Calculated properties

According to rVV10, In₂ClI [No. 38] has a hole mass (harmonic mean over directions) of 0.343 m_e.
At the r²SCAN level, MnFeCo₂ [No. 10] shows a net magnetic moment of 2.44 μB/atom.